Formula & System & Functional & Remark & Result \\
\hline
amorphous InGaZnO$_{4}$ with one O atom replaced by F & E$_{F}$ at CBM, vs. ½F$_{2}$ and ½O$_{2}$, original O-site coordination: 1 Zn (1.91 Å) + 3 In (2.09, 2.18, 2.27 Å) & HSE06 & a learned potential made the glass; not checked against measurements; one site in one model & E^f (q = +1) -0.42 eV; E^f (q = -1) 0.41 eV \\
SiCl$_{2}$SiCl$_{3}$/Mo$_{3}$Si(110) (Si-terminated) & - & r²SCAN+rVV10//rev-vdW-DF2 & the same calculation in rev-vdW-DF2 missed its lab check & ΔE$_{form}$ with HCl, SiH$_{4}$ and H$_{2}$ gases as the energy reference -5.78 eV \\
interstitial O near the a-Al$_{2}$O$_{3}$/a-InGaZnO$_{4}$ interface & 2.3 Å into the amorphous Al2O3 from interface 1, bonded to 1 Al + 1 In + 1 O at charge +1, bonded to 2 Al + 1 In at charge -2, Fermi level at the VBM of amorphous InGaZnO4, against O2 molecules & HISS & one site in one model; includes a wider rearrangement of the stack; the defect moves or rebonds away from this site; not converged with the cell's size; not checked against measurements & defect formation energy E$_{f}$ for q = -1 3.37 eV \\
N on O's site in amorphous In-Ga-Zn oxide (In:Ga:Zn = 10:1:1) & at an O site originally bonded to In at 2.09 Å, In at 2.15 Å, In at 2.26 Å, In at 2.42 Å, Fermi level at the conduction band minimum, against ½N2 and ½O2 & HISS & a learned potential made the glass; not checked against measurements, and a related check on crystals missed; a single hole may be bound too weakly; one site in one model & E^f (q = 0) 4.71 eV \\
RuF on NH/Ru(0001) at a precoverage of 9.8 NH/nm² & in-plane cell area 1.02 nm² & optB88-vdW//rev-vdW-DF2 & the same calculation in rev-vdW-DF2 missed its lab check on clean surfaces & ΔE$_{f}$ (vs. Ru(s), HF(g), H$_{2}$(g)) 1.03 eV; change in adsorption energy relative to the clean surface (positive = weaker binding) 0.92 eV \\
fluorine incorporated in place of oxygen in an amorphous In-Ga-O network (In-to-Ga ratio of 1 to 1) & O site originally coordinated by two Ga (1.84, 1.84 Å) and one In (2.18 Å), Fermi level at the CBM, referenced to ½F$_{2}$ and ½O$_{2}$ & HSE06 (relaxed in HSE06) & a learned potential made the glass; not checked against measurements; one site in one model & E^f (q = +1) -0.25 eV; E^f (q = -1) 0.97 eV \\
adsorbed CHCHCHCHCHCHCC on Cu(111) & - & RPBE//rev-vdW-DF2 & the same calculation in rev-vdW-DF2 missed its lab check & formation energy with CH$_{4}$(g) and H$_{2}$(g) as reference states 14.01 eV \\
CH$_{3}$NHCH$_{2}$/CoSi$_{2}$(111) (Si-terminated) & - & optB88-vdW//rev-vdW-DF2 & the same calculation in rev-vdW-DF2 missed its lab check & ΔE$_{form}$ with CH$_{4}$, NH$_{3}$ and H$_{2}$ gases as the energy reference 1.44 eV \\
adsorbed CH$_{3}$CH$_{2}$CH on Ir(111) & - & optB88-vdW//rev-vdW-DF2 & the same calculation in rev-vdW-DF2 missed its lab check & formation energy with CH$_{4}$(g) and H$_{2}$(g) as reference states 1.63 eV \\
V_O near the GeO$_{2}$/Ge(001) interface & 0.1 Å inside amorphous GeO$_{2}$ from interface 2, site with 2 bonds to Ge, E$_{F}$ set at E$_{V}$ of Ge, exchange with O$_{2}$ molecules & HSE06 & one site in one model; not checked against measurements & defect formation energy E$_{f}$ for q = 0 2.70 eV; defect formation energy E$_{f}$ for q = -1 4.61 eV; defect formation energy E$_{f}$ for q = -2 5.25 eV \\
SiCH3 on Si-terminated C54-TiSi2(111) & - & rev-vdW-DF2 & this method missed its lab check & ΔE$_{form}$ with CH$_{4}$, SiH$_{4}$ and H$_{2}$ gases as the energy reference -0.02 eV \\
Cl_i in a-In-Ga-Zn-O (In:Ga:Zn = 2:3:1) & for E$_{F}$ at the CB minimum and ½Cl$_{2}$ as the reservoir, at the position where Cl settles at charge -1 as chloride, with bond distances to In of 2.48, 2.70 and 2.76 Å & HISS & a learned potential made the glass; not checked against measurements; one site in one model & E^f (q = -1) -1.21 eV \\